Simulation summary

a (110)-oriented copper dialuminide surface in I4/mcm (outer planes as cut: Cu2/Al/Al2/Al at depths of 0.0/0.8/2.1/3.5 Å, axes: 6.0 × 6.0 × 4.9 Å) was studied in optB88-vdW//rev-vdW-DF2 (remark: not checked against measurements), where its work function equals 4.72 eV. Within transition-state theory on rev-vdW-DF2 with r²SCAN+rVV10's prefactor, a single Mg adatom on clean MgO(100) (remark: the same calculation in r2SCAN+rVV10 missed its lab check on barriers) is found to have a rate per path of hopping in the easiest direction (25 °C) of 4.2e+10 s⁻¹, a rate per path of hopping in the easiest direction (100 °C) of 1.5e+11 s⁻¹ and a rate per path of hopping in the easiest direction (250 °C) of 6.5e+11 s⁻¹. an intermediate of the gas-phase ligand exchange MoO2Cl2 + BH3 → MoH(O)2Cl + BH2Cl (singlet, whose only reacting bonds are the old Mo-Cl and the new Mo-H, off the path) was studied in PW6B95-D3(BJ)//ωB97X-D3(BJ) (remark: not checked against measurements), where its enthalpy at 298 K relative to the separated reactants equals -80.1 kJ/mol. Within a collision-limit estimate on ωB97M-V//PBE0-D3(BJ), the gas-phase reaction Te(OH) → Te + OH (remark: not checked against measurements; spin-orbit coupling is treated only roughly) is found to have a log10 of an upper bound on the high-pressure rate constant in s⁻¹ (200 °C) of -11.9, a log10 of an upper bound on the high-pressure rate constant in s⁻¹ (300 °C) of -7.1 and a log10 of an upper bound on the high-pressure rate constant in s⁻¹ (400 °C) of -3.8. Within ωB97M-V//ωB97X-D3(BJ), the electron-induced dipolar dissociation of gaseous YOF into F⁻ and YO⁺ (remark: not checked against measurements) is found to have a thermochemical threshold energy at 0 K of 8.65 eV. the gas-phase dissociative electron attachment e⁻ + SiCl(OEt) → SiCl + OEt⁻ was studied in PBE0-D3(BJ)//ωB97X-D3(BJ) (remark: not checked against measurements), where its thermochemical threshold energy at 0 K equals 3.09 eV. Y-substituted polar orthorhombic Hf₀.₅Zr₀.₅O₂ with Y on 6.25% of cation sites and 1.56% of the O sites vacant to compensate it ((001) film, +1% biaxial strain, Hf₁₅Zr₁₅Y₂O₆₃ SQS cell, homogeneous polarization switching via Pbcm with O crossing the cation planes) was studied in r²SCAN+rVV10 (remark: not checked against measurements), where its switching barrier equals 150.9 meV per formula unit, its energy of the reversed state relative to the start, with the dopants left in place equals 4.0 meV per formula unit and its spontaneous polarization (half the charge switched along c) equals 67.6 μC/cm². a vacuum-separated ZrO₂ (100) slab containing 8 cation planes and constructed from the tetragonal structure (space group P42/nmc) (3 O removed from each face of the 37 Å² slab cell with 2 F added for each one, indexed using cell edges of 3.6, 3.6 and 5.2 Å) was studied in one-shot HSE06 on r²SCAN+rVV10 orbitals and geometries (remark: not checked against measurements; it may have no barrier to the lower form; only metastable), where its surface energy (mean of both faces, relative to the crystal and free HF and H2O at 0 K) equals -0.81 J/m2 and its energy relative to the bulk monoclinic (P21/c) phase and free HF and H2O at 0 K equals -141.4 meV per cation. the reaction cyclo[CH(O)CH2CH2CHCHCH]* → cyclo[CCHCH(O)CH2CH2CH]* + H* on Ru(0001) was studied in harmonic transition-state theory on rev-vdW-DF2 (remark: this method missed its lab check on barriers), where its log10 of the forward rate constant in s⁻¹ (200 °C) equals 8.7, its log10 of the forward rate constant in s⁻¹ (300 °C) equals 9.5, its log10 of the forward rate constant in s⁻¹ (400 °C) equals 10.1 and its log10 of the backward rate constant in s⁻¹ (300 °C, per site at unit coverages) equals 8.8. AlMe3 adsorbed on hydroxylated tetragonal SrTiO3(001), SrO-ended, with 3.3 OH that bridge two Sr and 3.3 lattice OH per nm² (non-dissociative adsorption, θ = 0.83 nm⁻²) was studied in RPBE-D3//r²SCAN+rVV10 (remark: not checked against measurements; the real surface's reconstruction is left out; the surface is metastable, as it has a lower form; a bond of the surface opens), where its adsorption energy (against half a free Al2Me6 molecule) equals -1.76 eV. Within PBEsol, Al-doped anatase TiO₂ with 1 Al on the Ti sublattice and 1 Li at interstitial sites per 16 f.u. (most stable configuration found, fully relaxed cell, C2 symmetry, ideal anatase axes with a ≤ b) (remark: not checked against measurements) is found to have a lattice constant a of 3.780 Å, a lattice constant b of 3.780 Å, a lattice constant c of 9.483 Å, a volume per formula unit of 33.86 Å³ and a largest deviation of a cell angle from 90° of 0.1 degrees. Within ωB97M-V//ωB97X-D3(BJ), gaseous Ge(NH2)2 (name: diamidogermanium) (remark: an electronic state is unsure) is found to have a N 2p share of the orbital emptied by vertical ionization of 94 % and a root-mean-square radius of the orbital emptied by vertical ionization of 1.7 Å. Within r2SCAN, As substituting for N at a c-type threading screw dislocation (TSD) in gallium nitride in P6₃mc ([0001] Burgers vector, [0001] line, energetically preferred core among those found, defect–defect distance along the line 10.4 Å) is found to have a distance from As to its nearest atom (at the core, charge +2) of 1.86 Å, a Löwdin charge of As (at the core, charge +2) of 0.48 e, a distance of its best site from the core's centre (charge +2) of 0.3 Å and an excess Voronoi volume of its best site in the clean core (charge +2) of -3.9 %. MoCl₅ adsorbed at the bare (100) face of cubic TaN, distorted (non-dissociative adsorption, θ = 0.65 nm⁻²) was studied in rev-vdW-DF2 (remark: the thin slab distorts; the surface is metastable, as it has a lower form), where its shortest bond from adsorbate Mo to surface Ta equals 2.75 Å. the gas-phase dissociation SiCl3(OSiMe3) → SiCl3 + OSiMe3 was studied in ωB97M-V//ωB97X-D3(BJ) (remark: not checked against measurements), where its bond dissociation energy at 0 K equals 5.92 eV. The etch step (*Si)SiF3 + HF(g) → *SiH + SiF4(g) (HF breaking the last Si-Si back bond; once the site has reacted with 2 HF) on H-covered Si₀.₅Ge₀.₅(100) surface (2×1, 1 H on each dimer atom) (reactant geometry at the Si center: r(Si-F) = 1.58, 1.59, 1.59 Å, r(Si-Si) = 2.33 Å, the 2.33 Å bond dissociates, in-plane cell area 1.22 nm²) was studied in HSE06-D3(BJ)//r²SCAN+rVV10 with a ωB97M-V cluster correction (remark: not checked against measurements; may include the relief of strain in an etched pit; one random arrangement of the alloy), where its reaction energy (from the separated reactants to the separated products) equals -1.42 eV, its reaction energy (from the separated reactants to the adsorbed products, before desorption) equals -1.75 eV and its desorption energy of the gaseous product equals 0.33 eV.